First-principles data

According to HSE, HgCd2ZnSe4 in Pmn21 has a calculated E_gap of 1.28 eV.